{"formula": "SnGeO4", "sg": "I-4m2", "case": "-1.2% uniaxial strain along [001]", "xc": "GW (G0W0@PBE)", "theoretical minimum vertical band gap [eV]": 3.236}
{"formula": "ruthenium platinum sulfide (RuPtS4)", "sg": "Cmmm, No. 65", "case": "pressure: 3 GPa", "xc": "GGA-PBEsol", "longest Ru bond length in the first coordination shell [angstrom]": 2.318, "ΔV/V0 [%]": -1.982}